SrRu2SiP (I4mm, no. 107) | HSE06 hybrid DFT | mean density of states in a window of roughly ±0.2 eV centred on E_F 0.359 states/eV per atom
BaCaZn (C2/m, no. 12), (110) surface, thickness t = 8.5 Å | r2SCAN meta-GGA | mean density of states in a window of roughly ±0.2 eV centred on E_F 0.905 states/eV per atom
Mg3YSc3 (P63/m, no. 176), (0001) surface, thickness t = 5.2 Å | HSE03 | mean density of states in a window of roughly ±0.2 eV centred on E_F 1.632 states/eV per atom
ZrAg2In (Fm-3m, no. 225), (110) surface, thickness t = 4.7 Å | r2SCAN meta-GGA | mean density of states in a window of roughly ±0.2 eV centred on E_F 0.777 states/eV per atom